Computed values

GaIn2Sc2La (space group I4/mmm)
functional: DFT-PBEsol
density of states within about 0.4 eV of the Fermi level: 0.680 states/eV per atom
shear modulus (Hill average): 28.57 GPa
Young's modulus (Hill average): 75.11 GPa
highest zone-centre vibration of the computed cell: 233.0 cm⁻¹
energy of mixing from LaSc2In3 and LaSc2Ga3 in the P4/mmm structure: 23.17 meV/atom
Poisson's ratio (Hill average): 0.315

ZnCuAuRh (space group Pmmm)
functional: rMS-RPBEl
calculated band gap: 0.00 eV